Computed values

r2SCAN predicts that SrTiO3 in Pm-3m (cubic perovskite structure, in shear on (110) along [001], other stresses relaxed) (remark: in r2SCAN the structure is unstable, or nearly so, even before it's strained) has a length of the most stretched Sr–O bond at 17.5% shear strain of 2.839 Å, a length of the most stretched Sr–O bond at 21% shear strain of 2.874 Å, a length of the most stretched Sr–O bond at 24.5% shear strain of 2.916 Å, a length of the most stretched Sr–O bond at 28% shear strain of 2.967 Å, a length of the most stretched Sr–O bond at 31.5% shear strain of 3.024 Å and a length of the most stretched Sr–O bond at 35% shear strain of 3.089 Å.